DFT results

Compound & Space group & Method & Result \\
\hline
Ba6PtAu2O & P21/c & r²SCAN & Bader partial charge averaged over Ba sites 1.10 e; Bader partial charge averaged over Pt sites -1.67 e; Bader partial charge averaged over Au sites -1.72 e; Bader partial charge averaged over O sites -1.50 e \\
TiFeIrAl & F-43m & r²SCAN & r2SCAN band gap without spin-orbit coupling 0.60 eV \\